Simulation summary

compound, symmetry, system, functional, remark, surface energy [J/m²]
ZrGaSe(100), P4/nmm, 7.3 Å film, DFT-HSE06, doubtful: it includes the strain energy of another functional's geometry, 1.37